Simulation summary

Compound & Space group & Method & Remark & Highest-frequency Γ mode without LO–TO splitting [cm⁻¹] \\
\hline
Pb2AlTaO6 & P4/mmm & LDA & without LO-TO splitting & 764 \\